DFT results

With G0W0+BSE, we obtain for In2O2ClBr (space group Pmm2) (on the lattice of Tl2O2ClBr) an index of refraction n at a wavelength of 589 nm accounting for electron-hole attraction of 1.936.